Task: estimate the HSE06 on r2SCAN geometries result for a Zn atom (bonded to 4 O; 2.51 Å from the defect) at interstitial H (charge +1; as a hydroxyl; nearest metals Ga at 2.5 Å, Zn at 2.5 Å, Zn at 2.7 Å, Ga at 2.8 Å and Ga at 3.0 Å) in am-InGaZnO4 (remark: such values missed their lab check; a learned potential made the glass; includes a lasting rearrangement of the glass; the sign means little, as η is near 1).
Answer: QCC C_Q for Zn-67 -15.8 MHz